First-principles data

| Formula | Symmetry | Case | Functional | Remark | Result |
|---|---|---|---|---|---|
| Sc₃ZrN₄ | Cmmm, #65 | neutral point defect V_N (next to 4 Sc and 2 Zr), 32-atom supercell, referenced to the pure elements | DFT-HSE06 | doubtful: it includes the strain energy of another functional's geometry | formation energy 4.26 eV |
| Al₁₀As₈BiP | P4̄, #81 | - | DFT-HSE06 | - | hole mass (harmonic mean over directions) 0.258 m_e; energy of mixing from Al5As4Bi and Al5As4P in the I-4 structure 8.872 meV/atom |
| Sc₃In₂AlN₆ | Pmm2, #25 | point defect Zr_Sc (site 2 of 3), 1/12 substitution | DFT-r2SCAN | - | lattice constant a 3.165 Å; lattice constant b 4.520 Å; lattice constant c 9.543 Å; mean distance from the doped site to its 6 nearest neighbours 2.219 Å; change in volume per atom 0.402 % |
| AuGa | Pnma | (110) surface, 7.8 Å film | DFT (LDA) | doubtful | density of states within about 0.2 eV of the Fermi level 0.290 states/eV per atom |